Computed values

Task: estimate the r2SCAN meta-GGA result for Ba2AuIn3 (space group Cm).
Answer: shortest center-to-vertex distance in the Au coordination polyhedron 2.908 Å and maximum distance from Au to its first-shell neighbors 3.859 Å

Task: estimate the PBEsol+SOC result for tetragonal AgAuPdY (space group I-4m2).
Answer: density of states N(E) averaged over approximately E_F ± 0.2 eV 0.496 states/eV per atom and average Fermi velocity 4.593 10⁵ m/s

Task: estimate the r2SCAN meta-GGA result for tetragonal Cd4GeS5 (space group I4/mmm) (using the Cd4SnS5 cell parameters).
Answer: mean nearest-neighbour (NN) spacing 2.743 Å and mean distance between the germanium site and the 6 closest atoms 2.762 Å

Q: What does HSE12 give for hcp Ni (+4.5% shear deformation between [1-100] and [11-20]) (remark: without LO-TO splitting)?
A: The highest optical phonon frequency at Γ is 251 1/cm.

Task: estimate the mBEEF result for tetragonal GaNSr (space group P4/nmm).
Answer: E_f -0.7 eV atom⁻¹

Q: What does DFT-LDA give for monoclinic BiSTe (space group C2/m) (uniaxial strain ∥ [010]: +3.6%)?
A: The atomic volume is 30 Å3/atom.

Q: What does QSGW give for hexagonal BaO3Pd (space group P63mc) (uniaxial strain ∥ [11-20]: +2.4%)?
A: The computed direct gap E_g,dir is 4.216 eV.

In the lab, unstrained Cu3Sn (phase not stated) shows a band gap of 0 eV (a metal, no gap).
Task: estimate the r2SCAN meta-GGA result for epsilon-Cu3Sn (space group Pmmn) (+1.5% shear strain between [010] and [100]).
Answer: computed E_g 0.0 eV

Task: estimate the N12 result for orthorhombic NiSbTe (space group Pmn21).
Answer: density of states N(E) averaged over approximately E_F ± 0.2 eV 0.542 states/eV per atom

Task: estimate the MACE-MPA-0 (machine-learned potential) result for rhombohedral MgSSeZn (space group R3m) (at a pressure of 1.5 GPa).
Answer: atomic volume 23 Å3/atom

Q: What does DFT (PBEsol) give for rhombohedral Pb3S8Sn (space group R-3)?
A: The atomic volume is 26 Å3/atom.

Task: estimate the PET-MAD-S 1.6+D3(BJ) (machine-learned potential) result for hexagonal AsBeK (space group P-6m2).
Answer: C44 21.07 GPa, ν_VRH 0.190, polycrystalline longitudinal sound velocity 5.447 km s⁻¹, transverse sound velocity v_t of the polycrystalline aggregate 3.370 km s⁻¹ and θ_D from elastic constants 394.1 K

Q: What does DFT (PBEsol) give for orthorhombic HfO3Sr (space group Cmcm) (under biaxial strain of +3% in the (010) plane) (remark: without LO-TO splitting)?
A: The highest optical phonon frequency at Γ is 786 1/cm.

Q: What does HSE06 hybrid DFT give for B2 TiRh (space group Pm-3m)?
A: The density of states N(E) averaged over approximately E_F ± 0.2 eV is 1.116 states/eV per atom and the average Fermi velocity is 4.266 10⁵ m/s.

Task: estimate the r2SCAN meta-GGA result for orthorhombic PdV5 (space group Cmmm) (at a pressure of 1.5 GPa).
Answer: density of states N(E) averaged over approximately E_F ± 0.2 eV 0.848 states/eV per atom

Task: estimate the r2SCAN meta-GGA result for tetragonal AlCu3Ga2 (space group P4/mmm).
Answer: E_f 0.0 eV atom⁻¹

Q: What does PET-OMAD-S (machine-learned potential) give for tetragonal AsNbZr (space group P4/nmm) (remark: doubtful: the cell is unstable against strain in DFT)?
A: The modulus of rigidity (Hill average) is 39.61 GPa, the E_Hill is 109.1 GPa, the C11 is 182.0 GPa, the C12 is 175.7 GPa, the C13 is 82.41 GPa and the C33 is 283.9 GPa.

Q: What does SCAN+rVV10 give for BaWSe4 (space group I41/amd) (+2% biaxial strain in the (001) plane, other dimensions held)?
A: The computed direct gap E_g,dir is 1.324 eV.

Task: estimate the BEEF-vdW result for ScFBrI (space group R3m).
Answer: atomic volume 25 Å3/atom

Task: estimate the DFT (PBEsol) result for orthorhombic Cu3Ni3Sn2 (space group Fmmm).
Answer: density of states N(E) averaged over approximately E_F ± 0.4 eV 0.523 states/eV per atom, modulus of rigidity (Hill average) 54.32 GPa, E_Hill 146.6 GPa, ω_max(Γ) of the simulation cell 252.0 1/cm, ν_VRH 0.350 and polycrystalline longitudinal sound velocity 4.942 km s⁻¹

Q: What does r2SCAN meta-GGA give for orthorhombic ordered PbS0.75Se0.25 (space group Pmmm)?
A: The atomic volume is 27 Å3/atom.

Q: What does r2SCAN meta-GGA give for rhombohedral AlAs2B4P3 (space group R3m) (at a pressure of 6 GPa)?
A: The lowest zone-centre optic mode frequency (negative when imaginary) is 89.12 1/cm.

Q: What does HSE06 hybrid DFT give for tetragonal As4Hg2PbSn (space group I-42m) (using the Hg2SnGeAs4 cell parameters)?
A: The density of states N(E) averaged over approximately E_F ± 0.2 eV is 0.050 states/eV per atom.

Q: What does DFT (PBEsol) give for tetragonal Sc4Zr (space group I4/m)?
A: The computed E_g is 0.0 eV.

Task: estimate the MACE-MPA-0 (machine-learned potential) result for WRuNi2 (space group I4/mmm).
Answer: E_f 0.0 eV atom⁻¹

Task: estimate the PET-MAD-S 1.6 (machine-learned potential) result for monoclinic CdSSeZn (space group Cm).
Answer: atomic volume 24 Å3/atom

Task: estimate the DFT (PBEsol) result for rhombohedral BIn3N7Sc3 (space group R3m) (remark: doubtful).
Answer: average electronic part of the relative permittivity 11.64 and direction-averaged n(0) 3.412

Task: estimate the HISS result for cubic GeMnRhTi (space group F-43m) (under biaxial strain of -1.6% in the (001) plane).
Answer: computed direct gap E_g,dir 1.984 eV, ΔE vs. the undeformed cell 9.586 meV per atom and average in-plane normal stress (+ tensile, − compressive) -7.571 GPa

Task: estimate the HSE06 hybrid DFT result for tetragonal LaSc (space group P4/nmm) (remark: doubtful: it includes the strain energy of another functional's geometry).
Answer: E_f 0.1 eV atom⁻¹

Task: estimate the PET-OMat-S (machine-learned potential) result for tetragonal Al3CuIrNi (space group P4mm).
Answer: E_f -0.6 eV atom⁻¹

Q: What does WC give for tetragonal Cl5CoCs2F (space group I4mm)?
A: The density of states N(E) averaged over approximately E_F ± 0.4 eV is 0.693 states/eV per atom, the spin polarisation of the electronic states near the Fermi level is -62.63 % and the max. atomic spin moment m_s is 0.819 Bohr magnetons.

Task: estimate the TPSSh result for rhombohedral AlLiS2 (space group R-3m) (using the LiRhS2 cell parameters).
Answer: computed E_g 3.2 eV